Calculated properties

beta-silicon carbide; r²SCAN (remark: signs depend on the cell's orientation); e14: -0.09 C m⁻²
BaMnMoO6 (space group P312); r²SCAN+U and HSE06 (remark: signs depend on the cell's orientation); e14: 0.21 C m⁻²; e22: -0.08 C m⁻²
CaAl2SiN4 (space group Pmn2_1); r²SCAN (remark: signs depend on the cell's orientation); e15: 0.39 C m⁻²; e24: 0.66 C m⁻²; e31: 0.60 C m⁻²; e32: 0.53 C m⁻²; e33: -1.12 C m⁻²
Sn3GeS4 (space group Pm); r²SCAN+rVV10 and r²SCAN (remark: signs depend on the cell's orientation); e31: -0.16 C m⁻²; e32: -0.19 C m⁻²; e33: -0.48 C m⁻²; e35: -0.07 C m⁻²
Cu2GaAlTe4 (space group I-4); r²SCAN+rVV10 and r²SCAN (remark: signs depend on the cell's orientation); e14: -0.06 C m⁻²; e15: 0.02 C m⁻²; e31: 0.01 C m⁻²; e36: -0.05 C m⁻²
FeSi4As4 (space group P1); r²SCAN (remark: signs depend on the cell's orientation); e11: 0.18 C m⁻²; e12: 0.04 C m⁻²; e13: -0.13 C m⁻²; e14: 0.02 C m⁻²; e15: 0.04 C m⁻²; e16: -0.02 C m⁻²
ZnInAlTe3Se (space group P1); r²SCAN+rVV10 and r²SCAN (remark: signs depend on the cell's orientation); e21: 0.00 C m⁻²; e22: -0.03 C m⁻²; e23: -0.01 C m⁻²; e24: 0.01 C m⁻²; e25: -0.11 C m⁻²; e26: -0.01 C m⁻²
Mg2HgCdS4 (space group I-42m); r²SCAN (remark: signs depend on the cell's orientation); e14: -0.35 C m⁻²; e36: -0.36 C m⁻²
Cd3ZnTe4 (space group P-43m); r²SCAN+rVV10 and r²SCAN (remark: signs depend on the cell's orientation); e14: 0.06 C m⁻²
wurtzite beryllia (space group P6_3mc); r²SCAN (remark: signs depend on the cell's orientation); e15: -0.04 C m⁻²; e31: -0.16 C m⁻²; e33: 0.26 C m⁻² [measured: piezoelectric coefficient e31 = -0.051 C/m² (hexagonal, single crystal), piezoelectric coefficient e33 = 0.092 C/m² (hexagonal, single crystal)]
half-Heusler TbNiSb; r²SCAN (remark: signs depend on the cell's orientation); e14: 0.36 C m⁻²
AgMn2InSe4 (space group I-42m); r²SCAN+rVV10 and HSE06 (remark: signs depend on the cell's orientation); e14: -0.18 C m⁻²; e36: -0.15 C m⁻²
Ga3AsTe2Se (space group Cm); r²SCAN+rVV10 and r²SCAN (remark: signs depend on the cell's orientation); e11: 0.17 C m⁻²; e12: 0.11 C m⁻²; e13: 0.00 C m⁻²; e15: 0.15 C m⁻²; e24: 0.14 C m⁻²; e26: 0.09 C m⁻²
Tl2HgSnTe4 (space group I-42m); r²SCAN+rVV10 and r²SCAN (remark: signs depend on the cell's orientation); e14: 0.15 C m⁻²; e36: 0.16 C m⁻²
Ag3IrF7 (space group Cm); PBEsol+U (remark: signs depend on the cell's orientation); e31: -0.26 C m⁻²; e32: -0.12 C m⁻²; e33: -0.18 C m⁻²; e35: 0.08 C m⁻²
zinc(II) oxide (ZnO) (space group R3m); r²SCAN (remark: signs depend on the cell's orientation); e15: -0.50 C m⁻²; e22: 0.24 C m⁻²; e31: -0.59 C m⁻²; e33: 1.17 C m⁻²
SrRuTaO6 (space group P312); r²SCAN and HSE06 (remark: signs depend on the cell's orientation); e14: 0.06 C m⁻²; e22: -0.40 C m⁻²
K2NdP5O15 (space group Cc); r²SCAN (remark: signs depend on the cell's orientation); e11: -0.22 C m⁻²; e12: 0.05 C m⁻²; e13: 0.13 C m⁻²; e15: -0.01 C m⁻²; e24: 0.04 C m⁻²; e26: 0.11 C m⁻²
La3Ge6N11 (space group P4bm); r²SCAN (remark: signs depend on the cell's orientation); e15: -0.61 C m⁻²; e31: -0.44 C m⁻²; e33: -1.30 C m⁻²
lithium zinc germanate (Li2ZnGeO4) (space group Pc); r²SCAN (remark: signs depend on the cell's orientation); e11: -0.92 C m⁻²; e12: 0.40 C m⁻²; e13: 0.44 C m⁻²; e15: 0.04 C m⁻²; e24: -0.04 C m⁻²; e26: 0.32 C m⁻²
Ag2CdSiSe2S2 (space group C2); r²SCAN (remark: signs depend on the cell's orientation); e34: -0.18 C m⁻²; e36: -0.22 C m⁻²
bismuthyl nitrate (BiO(NO3)) (space group Aem2); r²SCAN+rVV10 and r²SCAN (remark: signs depend on the cell's orientation); e15: 0.34 C m⁻²; e24: 0.60 C m⁻²; e31: 0.51 C m⁻²; e32: 1.23 C m⁻²; e33: 1.85 C m⁻²
Ba5Bi2O10 (space group Cc); r²SCAN (remark: signs depend on the cell's orientation); e31: 0.12 C m⁻²; e32: 0.19 C m⁻²; e33: 0.29 C m⁻²; e35: 0.20 C m⁻²
La3NiGaS7 (space group P6_3); r²SCAN and HSE06 (remark: signs depend on the cell's orientation); e14: -0.07 C m⁻²; e15: 0.09 C m⁻²; e31: 0.19 C m⁻²; e33: -1.59 C m⁻²
MgAl2Te3Se (space group P1); r²SCAN+rVV10 and r²SCAN (remark: signs depend on the cell's orientation); e11: 0.00 C m⁻²; e12: -0.01 C m⁻²; e13: -0.01 C m⁻²; e14: -0.11 C m⁻²; e15: 0.01 C m⁻²; e16: 0.00 C m⁻²
Cd5SeS4 (space group R3m); r²SCAN+rVV10 and r²SCAN (remark: signs depend on the cell's orientation); e15: -0.18 C m⁻²; e22: -0.26 C m⁻²; e31: -0.17 C m⁻²; e33: 0.37 C m⁻²
Ga2Te2Se (space group Cc); r²SCAN+rVV10 and r²SCAN (remark: signs depend on the cell's orientation); e31: 0.01 C m⁻²; e32: -0.02 C m⁻²; e33: 0.25 C m⁻²; e35: 0.01 C m⁻²
Be2TeSe (space group P-4m2); r²SCAN (remark: signs depend on the cell's orientation); e15: -0.29 C m⁻²; e31: -0.28 C m⁻²
PtGeTe (space group P2_13); r²SCAN (remark: signs depend on the cell's orientation); e14: 0.11 C m⁻²
tin(II) phosphite (SnHPO3) (space group Cc); r²SCAN+rVV10 and r²SCAN (remark: signs depend on the cell's orientation); e31: 0.32 C m⁻²; e32: 0.34 C m⁻²; e33: 0.66 C m⁻²; e35: 0.02 C m⁻²
ZrVSi2O7 (space group C2); r²SCAN+U and HSE06 (remark: signs depend on the cell's orientation); e14: -0.24 C m⁻²; e16: -0.07 C m⁻²; e21: 0.34 C m⁻²; e22: 0.18 C m⁻²; e23: 0.32 C m⁻²; e25: -0.18 C m⁻²
kesterite silver zinc tin sulfide; r²SCAN (remark: signs depend on the cell's orientation); e14: 0.35 C m⁻²; e15: -0.02 C m⁻²; e31: 0.00 C m⁻²; e36: 0.21 C m⁻²